DFT results

DFT-r2SCAN run on LuMn2Si2 [I4/mmm] (remark: doubtful) finished: lowest optical phonon at the zone centre (negative if imaginary) = 138.2 cm⁻¹
CHGNet 0.3.0+D3(BJ) (machine-learned potential) run on orthorhombic perovskite yttrium indate, +3% biaxial strain in the (001) plane, other dimensions held finished: lowest optical phonon at the zone centre (negative if imaginary) = 74.93 cm⁻¹
DFT-r2SCAN run on FeNiP [P-62m] finished: lowest optical phonon at the zone centre (negative if imaginary) = 121.0 cm⁻¹
DFT (LDA) run on MgHfN2 [R-3m] finished: lowest optical phonon at the zone centre (negative if imaginary) = 171.5 cm⁻¹
DFT-PBEsol run on HfAgInSn [Pmmm] finished: lowest optical phonon at the zone centre (negative if imaginary) = 79.21 cm⁻¹, electron-phonon coupling constant λ = 0.409, electrons' mean free path at 300 K = 8.964 nm
DFT-r2SCAN run on D019 Ti3Sn [P63/mmc] finished: lowest optical phonon at the zone centre (negative if imaginary) = 80.62 cm⁻¹
r²SCAN+D3(BJ) run on GaSeF [R3m], at 6 GPa finished: lowest optical phonon at the zone centre (negative if imaginary) = 125.8 cm⁻¹
DFT-r2SCAN run on In2Ti2O7 [C2/m], -3% biaxial strain in the (001) plane, other dimensions held finished: lowest optical phonon at the zone centre (negative if imaginary) = 76.56 cm⁻¹
DFT-PBEsol run on plumbous oxide [I4/m] finished: lowest optical phonon at the zone centre (negative if imaginary) = 25.21 cm⁻¹, mean lattice thermal conductivity at 300 K = 2.410 W/(m K), lattice thermal conductivity along the c axis at 300 K = 5.815 W/(m K), mean lattice thermal conductivity at 300 K with a single isotope of each element = 2.414 W/(m K); vs experiment: PbO (phase not stated): thermal conductivity = 2.77 W/(m K) (ceramic, 311 K, bulk density 7.98 g/cm3, not fully dense), thermal conductivity = 2.77 W/(m K) (ceramic, 310.9 K, bulk density 7.98 g/cm3)
SevenNet-l3i5+D3(BJ) (machine-learned potential) run on HfAs2O6F2 [P-3m1] finished: lowest optical phonon at the zone centre (negative if imaginary) = -45.70 cm⁻¹
DFT-r2SCAN run on TiCu3Al2 [P4/mmm] finished: lowest optical phonon at the zone centre (negative if imaginary) = 119.7 cm⁻¹
DFT-PBEsol run on TaMoZnPt [Pmmm] finished: lowest optical phonon at the zone centre (negative if imaginary) = 82.36 cm⁻¹, electron-phonon coupling constant λ = 0.546, electrons' mean free path at 300 K = 4.381 nm